Computed values

Q: What does PBEsol on HSE06 geometries give for the (Hᵢ + P_Si) complex in quartz (SiO₂) (P3₂21) (charge -1, spin 1/2, about C1 symmetry, nucleus: O with 1 Si at 1.59 Å and 1 P at 1.77 Å, 1.77 Å from the atom with the most spin) (remark: this charge is never the stable one)?
A: The ¹⁷O A_iso is -90.0 MHz, the ¹⁷O dipolar hyperfine coupling T (A∥ = a_iso + 2T) is -13.7 MHz, the e²qQ/h for ¹⁷O is -6.50 MHz and the N↑ − N↓ in the atom's Voronoi cell is 0.100 electrons.